First-principles data

At the RPBE on rescaled r²SCAN geometries level, W<sub>2</sub>N (ditungsten nitride) (I4<sub>1</sub>/amd, #141) (remark: not checked against measurements) shows an area-normalized bulk ballistic conductance G<sub>bal</sub>/A along [1-1-1] at 300 K of 0.817 ×10¹⁵ S/m².
According to RPBE on rescaled PBEsol geometries, Ni (nickel) (Fm-3m, #225) (remark: not checked against measurements) has an area-normalized bulk ballistic conductance G<sub>bal</sub>/A along [10-1] at 300 K of 1.74 ×10¹⁵ S/m².